DFT results

GeS2 (Fdd2), (010) surface, 20.7 Å film by HSE06 -> ionization potential 6.98 eV
CaSn2Bi2(0 0 1) slab (No. 63), 6.9 Å film by HSE06 -> calculated band gap 0.00 eV